(151)-oriented C49 TiSi2 surface (Cmcm, #63) / DFT-PBEsol / work function Φ 4.4 eV [experiment: TiSi2 (Fddd): work function = 4 eV]
MgCuGa2 (Pnma), (001) surface / DFT (r2SCAN) / work function Φ 4.0 eV
BaCuGa (C2/m), (10-1) surface / DFT (r2SCAN) / work function Φ 2.8 eV
(107)-oriented La3Pd4Sb4 surface (Immm, #71) / DFT (r2SCAN) / work function Φ 3.8 eV
(010)-oriented Ta10Ni2Rh3 surface (Pnnm, #58), no spin / DFT (r2SCAN) / work function Φ 4.5 eV
(10-14)-oriented Mn2Rh3Sb surface (P-3m1, #164) / DFT (r2SCAN) / work function Φ 4.5 eV
(01-15)-oriented Mg2Ni3Pt surface (R-3m, #166) / DFT (r2SCAN) / work function Φ 4.3 eV
(110)-oriented K2PdSb2 surface (Cmcm, #63) / r²SCAN+rVV10 / work function Φ 1.5 eV
(20-21)-oriented ε-NiIn surface (P6/mmm, #191), no spin / DFT (r2SCAN) / work function Φ 4.3 eV
(31-1)-oriented Ni3Pd4 surface (C2/m, #12) / DFT (r2SCAN) / work function Φ 4.8 eV
(110)-oriented MgRh2Ga surface (Fm-3m, #225) / DFT (r2SCAN) / work function Φ 4.4 eV
(0001)-oriented NbB2 surface (P-3m1, #164) / DFT-PBEsol / work function Φ 6.4 eV [experiment: NbB2 (P6/mmm): work function = 3.65 eV (probably effective work function, type uncertain, thermionic emission)]
(010)-oriented Sc2SiTe surface (Cmcm, #63) / DFT (r2SCAN) / work function Φ 3.8 eV
(0001)-oriented Zr5Si2B4N2 surface (P-3m1, #164) / DFT (r2SCAN) / work function Φ 4.9 eV
(101)-oriented NaFePt2 surface (Pnma, #62) / DFT (r2SCAN) / work function Φ 3.2 eV
(110)-oriented YCoGe2 surface (Cmcm, #63), no spin / DFT (r2SCAN) / work function Φ 3.5 eV
(331)-oriented Pd2CuAl surface (Fm-3m, #225) / DFT (r2SCAN) / work function Φ 4.6 eV
(001)-oriented Ga4RhN5 surface (P-4m2, #115) / DFT (r2SCAN) / work function Φ 5.4 eV
(01-12)-oriented SrZr2CN2 surface (P-3m1, #164) / DFT (r2SCAN) / work function Φ 2.7 eV
(017)-oriented Ni2CrTh4N7 surface (Immm, #71) / r²SCAN+rVV10 / work function Φ 3.4 eV
(102)-oriented NbV3Re4 surface (I4/mmm, #139) / DFT (r2SCAN) / work function Φ 4.0 eV
(310)-oriented ScNi4Ge2 surface (P4_2/mnm, #136), no spin / DFT (r2SCAN) / work function Φ 4.3 eV
(110)-oriented ScFe surface (Pm-3m, #221) / DFT (r2SCAN) / work function Φ 3.6 eV
CuIrTe2 (Pnnm), (100) surface / r²SCAN+rVV10 / work function Φ 5.0 eV